{"formula": "tungsten diffusion along the [-111]-tilt Σ13 (431) symmetric grain boundary in bcc Mo", "xc": "r²SCAN", "remark": "this method missed its lab check", "energy of the substitutional W above the most stable state of W there [eV]": 0.00, "energy of the pair of substitutional W and a vacancy on Mo sites above the most stable state of W there [eV]": 1.78, "energy of the W interstitial or interstitialcy above the most stable state of W there [eV]": 2.24}